Simulation summary

Within DFT (r2SCAN), the bismuth hafnium tin oxide BiHfSnO6 (P42nm) is found to have a lightness (L*) of 50, a CIE a* of -3, a yellowness (b*) of 9 and a CIELAB chroma C* of 10. intermetallic InSn5 (P-1) was studied in DFT (r2SCAN), where its lightness (L*) equals 94, its CIE a* equals -1, its yellowness (b*) equals -1 and its CIELAB chroma C* equals 2. Within DFT (r2SCAN), intermetallic Mg4AuGa (R-3m) is found to have a lightness (L*) of 77, a CIE a* of 23, a yellowness (b*) of -6 and a CIELAB chroma C* of 24. intermetallic CaPt2Al3 (C2/m) was studied in DFT (r2SCAN), where its lightness (L*) equals 84, its CIE a* equals -2, its yellowness (b*) equals 17 and its CIELAB chroma C* equals 17. intermetallic Sc3Mg3Zn2 (R3m) was studied in DFT (r2SCAN), where its lightness (L*) equals 78, its CIE a* equals 2, its yellowness (b*) equals 0.00 and its CIELAB chroma C* equals 2. the barium magnesium aluminum germanide BaMgAlGe2 (I-4m2) was studied in DFT (r2SCAN), where its lightness (L*) equals 75, its CIE a* equals -1, its yellowness (b*) equals -5 and its CIELAB chroma C* equals 5. YIrSbO (P4/nmm) was studied in DFT (r2SCAN), where its lightness (L*) equals 71, its CIE a* equals -4, its yellowness (b*) equals 2 and its CIELAB chroma C* equals 4. Within DFT (r2SCAN), Pd6Ge2P (P-62m) is found to have a lightness (L*) of 81, a CIE a* of -2, a yellowness (b*) of 6 and a CIELAB chroma C* of 6. intermetallic HfAuGa2 (P4/mmm) was studied in DFT (r2SCAN), where its lightness (L*) equals 79, its CIE a* equals -1, its yellowness (b*) equals 0.00 and its CIELAB chroma C* equals 1. Within r2SCAN+rVV10, Sr2AgSb (Amm2) is found to have a lightness (L*) of 66, a CIE a* of 10, a yellowness (b*) of -1 and a CIELAB chroma C* of 10. Within DFT (r2SCAN), neodymium diselenide (P4/nmm) is found to have a lightness (L*) of 57, a CIE a* of 23, a yellowness (b*) of 10 and a CIELAB chroma C* of 25. Within DFT (r2SCAN), intermetallic BaRuZn2In (P4/mmm) is found to have a lightness (L*) of 68, a CIE a* of -1, a yellowness (b*) of 8 and a CIELAB chroma C* of 8. the strontium copper gold germanide SrCuAuGe2 (I-4m2) was studied in DFT (r2SCAN), where its lightness (L*) equals 70, its CIE a* equals -4, its yellowness (b*) equals -4 and its CIELAB chroma C* equals 6. Within DFT (r2SCAN), PaSc2Os3 (P-3m1) is found to have a lightness (L*) of 78, a CIE a* of -1, a yellowness (b*) of 0.00 and a CIELAB chroma C* of 1. Within DFT (r2SCAN), intermetallic La3Pt2AuIn3 (P-62m) is found to have a lightness (L*) of 78, a CIE a* of 0.00, a yellowness (b*) of 4 and a CIELAB chroma C* of 4. the magnesium palladium antimonide MgPd6Sb2 (P-62m) was studied in DFT (r2SCAN), where its lightness (L*) equals 80, its CIE a* equals 2, its yellowness (b*) equals 9 and its CIELAB chroma C* equals 9. intermetallic MoPd (Pmma) was studied in DFT (r2SCAN), where its lightness (L*) equals 82, its CIE a* equals 0.00, its yellowness (b*) equals 1 and its CIELAB chroma C* equals 1. Within DFT (r2SCAN), CaRhCuGe2 (I-4m2) is found to have a lightness (L*) of 69, a CIE a* of 13, a yellowness (b*) of 5 and a CIELAB chroma C* of 14. intermetallic BaIrAl2 (R-3m) was studied in DFT (r2SCAN), where its lightness (L*) equals 75, its CIE a* equals 5, its yellowness (b*) equals 7 and its CIELAB chroma C* equals 9. MgIrAs (P-62m) was studied in DFT (r2SCAN), where its lightness (L*) equals 73, its CIE a* equals 2, its yellowness (b*) equals 12 and its CIELAB chroma C* equals 12. the titanium molybdenum boride Ti3Mo3B4 (Amm2) was studied in DFT (r2SCAN), where its lightness (L*) equals 79, its CIE a* equals 0.00, its yellowness (b*) equals 3 and its CIELAB chroma C* equals 3. Within r2SCAN+rVV10, intermetallic SnBi (I-4m2) is found to have a lightness (L*) of 94, a CIE a* of 0.00, a yellowness (b*) of 1 and a CIELAB chroma C* of 1. Within DFT (r2SCAN), CaY3Ru2 (P4/mmm) is found to have a lightness (L*) of 75, a CIE a* of 2, a yellowness (b*) of 8 and a CIELAB chroma C* of 8. the lanthanum yttrium rhodium germanide La2YRh4Ge3 (P-4m2) was studied in DFT (r2SCAN), where its lightness (L*) equals 76, its CIE a* equals -4, its yellowness (b*) equals 5 and its CIELAB chroma C* equals 6.